DFT results

## amorphous HfO2 surface bearing 6.7 OH groups per nm², reaction [C5H7O2]* + HfCpCl3 → Cl* + [C5H7O2]Hf(C5H5)Cl2* (HfCpCl3 = trichloro(cyclopentadienyl)hafnium) at a full inhibitor layer of acetylacetone (enol) (bound by Hacac + OH* → C5H7O2* + H2O; 3.3 per nm²), 1.19 nm² cell
rev-vdW-DF2//r²SCAN+rVV10 results
remark: not checked against measurements; from a constrained structure, not a true saddle; one patch of a glass that a learned potential made; the true top may be higher
energy of the transition state with respect to the separated reactants: 1.01 eV